First-principles data

single Mo adatom on the Cu(110) surface | transition-state theory on RPBE with r²SCAN+rVV10's prefactor (remark: the same calculation in r2SCAN+rVV10 missed its lab check on barriers; the adatom is metastable, as it's lower once it enters or rearranges the surface; functionals disagree on its spin; the prefactor is assumed, and may be tenfold off) | Γex per path for adatom exchange with a surface atom at 25 °C 3e+09 s⁻¹ | Γex per path for adatom exchange with a surface atom at 100 °C 1.1e+10 s⁻¹ | Γex per path for adatom exchange with a surface atom at 250 °C 4.4e+10 s⁻¹
a single Cu adatom on Mo(100) | transition-state theory on RPBE with PBEsol's prefactor (remark: the same calculation in r2SCAN+rVV10 missed its lab check on barriers; probably depends on the cell's size; the prefactor is assumed, and may be tenfold off) | Γex per path for adatom exchange with a surface atom at 25 °C 1.4e-06 s⁻¹ | Γex per path for adatom exchange with a surface atom at 100 °C 0.0071 s⁻¹ | Γex per path for adatom exchange with a surface atom at 250 °C 120 s⁻¹ | Γex per path for adatom exchange with a surface atom at 400 °C 27000 s⁻¹